Calculated properties

According to DFT (PBEsol), Cd2HgS3(100) surface in Cmc21, #36 (18.6 Å film) has a conduction band minimum below the vacuum level of 4.80 eV.